Calculated properties

Compound, Space group, Case, Theory, Atomic volume [Å^3/atom]
HfSSe, P3m1, -, DFT (LDA), 22.0
Ru2PtAg, P3m1, under an applied pressure of 4 GPa, DFT (PBEsol), 14.3